Simulation summary

Q: What does HSE06 on r2SCAN geometries give for an O atom (bonded to 2 Ga and 1 Zn; 3.66 Å from the defect) at interstitial H (charge -1; as a hydroxyl; nearest metals Zn at 2.4 Å, Ga at 2.5 Å, Ga at 2.7 Å, Zn at 2.9 Å and Zn at 2.9 Å) in amorphous InGaZnO4 (remark: such values missed their lab check; a learned potential made the glass; it may ionize in a larger cell; metals trap two of the electrons, and in HSE06 such forms are almost never as stable as charge +1)?
A: The nuclear quadrupole coupling constant C_Q of ¹⁷O is 5.80 MHz.

Task: estimate the HSE06 at r2SCAN's lattice result for a vacant N site adjacent to H in an interstitial position (Va(N)–H(i)) in beta-Si3N4 (charge state -3, Cs symmetry).
Answer: H–Si bond length at the defect 1.566 Å

Q: What does transition-state theory on r2SCAN+rVV10 give for the reaction Mo(PhEt)2 → C16H19Mo* + H* (by C-H scission; Mo(PhEt)2 = bis(ethylbenzene)molybdenum) on Ru(0001) (clean surface) (1.01 nm² slab cell, gas phase at 10 Pa) (remark: this method missed its lab check on sticking probabilities; crowded by its periodic images)?
A: The log10 of the back-reaction rate constant in s⁻¹ at 250 °C is 6.1.

Task: estimate the CCSD(T)-corrected RPA+rSE//r2SCAN+rVV10 result for AlMe3 adsorbed on dried amorphous SiO2, with strained, exposed Si and 1.4 free OH per nm² (adsorbed without dissociation, 0.69/nm²) (remark: not checked against measurements; partly dissociated, with a bond stretched by over 18%; one small patch, and a learned potential made the glass; counts from the monomer, though the vapour can be largely dimers; the surface is metastable, as it has a lower form; at best metastable, as a reacted form is lower in r2SCAN+rVV10).
Answer: adsorption energy, defined as E(adsorbate/surface) − E(surface) − E(free adsorbate) -1.37 eV

Q: What does r2SCAN+rVV10 give for the band of the twist of SiH2 bonded to two Si (mixed with the motion of the slab's own bonds; one mode per cell) at the reacting site before the step SiH2* → Si* + H2(g) (bridging the two atoms of one dimer (Si and Si)) on otherwise bare Si(001)-2×1 (2.4 nm² supercell)?
A: The vibrational frequency in the harmonic approximation is 554 cm-1 and the harmonic frequency of the deuterated isotopologue (D replacing H) is 436 cm-1.

Q: What does r2SCAN give for the vacancy adjacent to O in an interstitial position (Va(Ge)–O(i)) in diamond-cubic Ge (lowest-energy configuration for each charge state)?
A: The (-/0) level relative to the valence band maximum is 0.16 eV, the pressure dependence of the (0/-1) level above EV, d(ET − EV)/dP is 12 meV/GPa and the pressure coefficient of the (0/-1) transition level relative to the conduction band, as depth below the CBM is 34 meV/GPa.

Q: What does HSE06 give for Ti on Hf's site in monoclinic HfO2 (space group P21/c) (in its lowest form at each charge) (remark: not checked against measurements)?
A: The ΔE^f (q = 0, hydrostatic, ΔV/V0 = -1.5%) is -100 meV, the ΔE^f (q = 0, hydrostatic, ΔV/V0 = +1.5%) is 96 meV, the E_form(ε_biax = -2%) − E_form(ε_biax = 0), (001) plane, q = 0 is -250 meV, the E_form(ε_biax = +2%) − E_form(ε_biax = 0), (001) plane, q = 0 is 182 meV, the strain-induced shift in formation energy for charge state q = 0, uniaxial stress along [100], ε = -1% is -32 meV and the strain-induced shift in formation energy for charge state q = 0, uniaxial stress along [100], ε = +1% is 33 meV.

Q: What does rev-vdW-DF2 give for the reaction cyclo[CCCH2CH2CHCHCH2CH]* + O* → cyclo[CCCH2CH2CCHCH2CH]* + OH* on Rh(211)?
A: The carbon-hydrogen distance in the activated complex (bond being broken) is 1.37 Å, the forming H-O bond distance at the TS is 1.22 Å, the magnitude of the imaginary frequency at the transition state in the rigid-slab approximation is 1367 cm-1, the net Bader charge of the adsorbate at the transition state is -0.91 e and the ZPVE correction to the forward barrier height is -0.20 eV.

Task: estimate the r2SCAN result for the Σ17 (334)[1-10] symmetric tilt grain boundary in rock-salt TiN (remark: not checked against measurements).
Answer: GBE 2.291 J m-2 and area-normalized excess volume 0.32 Å

Q: What does r2SCAN+rVV10 give for a Cl atom (in Cl3Mo; bonded to Mo, and to 3 W of the surface) of the adsorbed product of the step MoCl4* → MoCl3* + Cl* (earlier: MoCl5 dissociates at its bond to Cl) on bare W(110) slab (areal coverage of 0.88 per square nanometer) (remark: the product may have lower forms)?
A: The chlorine–molybdenum bond length is 2.48 Å, the d_min(Cl_ads–W_surf) is 2.62 Å, the longest Cl–W(surf) bond length is 2.81 Å and the perpendicular height above the outermost heavy atom of the adsorbate-free substrate is 2.1 Å.

Q: What does r2SCAN-D4//ωB97X-D3(BJ) give for the gas-phase dissociative ionization e⁻ + SiEt(OMe) → Si(OMe)⁺ + C2H5 + 2 e⁻ (remark: not checked against measurements)?
A: The Eth (thermochemical, 0 K) is 9.07 eV.

Q: What does optB88-vdW//rev-vdW-DF2 give for the elementary step CH3CH2C* + * → CH3CHC* + H* on Mo(321) (remark: not checked against measurements)?
A: The energy of reaction with all species adsorbed separately is -0.47 eV.